At the DFT (r2SCAN) level, GdSnI8O23F (P1) (remark: the magnetic order is undecided) shows a net magnetic moment μ of 0.2 Bohr magnetons per atom.
According to DFT (r2SCAN), LiMg3Pt2Ga2 (P3m1) has a net magnetic moment μ of 0.0 Bohr magnetons per atom.
At the hybrid DFT (HSE06) level, BiSbClF7 (P-1) shows a net magnetic moment μ of 0.0 Bohr magnetons per atom.
At the r2SCAN+U+rVV10 level, vanadium(V) oxide (V2O5) (P4/n) shows a net magnetic moment μ of 0.0 Bohr magnetons per atom.